{"compound": "Co(C6H6O2N4S)2(NO3)2", "space_group": "P-1, No. 2", "method": "DFT (r2SCAN)", "formation energy [eV per atom]": -0.19}
{"compound": "MnFe2Co3", "space_group": "P4/mmm, No. 123", "method": "revTPSS", "formation energy [eV per atom]": -0.10}
{"compound": "La2PbO", "space_group": "P4/nmm, No. 129", "method": "hybrid DFT (HSE06)", "formation energy [eV per atom]": -1.95}
{"compound": "Sr3LaNb3O12", "space_group": "R3, No. 146", "method": "DFT (r2SCAN)", "formation energy [eV per atom]": -3.28}